First-principles data

[PBEsol on HSE06 geometries] rutile GeO2, germanium monovacancy (V_Ge), charge -2, spin 1, about Ci symmetry, nucleus: Ge with 6 O at 1.74 to 1.96 Å, 1.9 Å from the atom with the most spin, mean of 2 alike: ⁷³Ge NQCC (eQV_zz/h) = 29.4 MHz, net unpaired spin inside the atomic Voronoi polyhedron = -0.006 electrons
[r²SCAN on HSE06 geometries] alpha-Al2O3 (R-3c, No. 167), hydrogen at an interstitial site next to a substitutional germanium impurity at the aluminum site (H_i–Ge_Al), charge -1, spin 1/2, about C3 symmetry, nucleus: Ge with 1 H at 1.48 Å and 3 O at 1.95 Å, part of the defect and with the most spin: ⁷³Ge NQCC (eQV_zz/h) = 121 MHz, net unpaired spin inside the atomic Voronoi polyhedron = 0.469 electrons
[HSE06 hybrid DFT] alpha-GaN, gallium monovacancy next to a substitutional germanium impurity at the gallium site (V_Ga–Ge_Ga), charge -1, spin 1/2, about Cs symmetry, nucleus: Ge with 4 N at 1.79 to 1.91 Å, part of the defect, 5.12 Å from the atom with the most spin: ⁷³Ge NQCC (eQV_zz/h) = 38.9 MHz, η_Q = 0.28, net unpaired spin inside the atomic Voronoi polyhedron = 0.000 electrons
[HSE06 hybrid DFT] quartz (SiO2) (P3_221, No. 154), substitutional germanium impurity at the silicon site next to a substitutional carbon impurity at the silicon site (Ge_Si–C_Si), charge +1, spin 1/2, about C1 symmetry, nucleus: Ge with 4 O at 1.71 to 1.82 Å, part of the defect, 4.14 Å from the atom with the most spin: ⁷³Ge NQCC (eQV_zz/h) = -57.6 MHz, η_Q = 0.14, net unpaired spin inside the atomic Voronoi polyhedron = 0.000 electrons
[PBEsol on HSE06 geometries] wurtzite AlN (P63mc), Ge on N's site, charge 0, spin 1/2, about C1 symmetry, nucleus: Ge with 4 Al at 2.24 to 2.28 Å, part of the defect and with the most spin: ⁷³Ge NQCC (eQV_zz/h) = -124 MHz, net unpaired spin inside the atomic Voronoi polyhedron = 0.421 electrons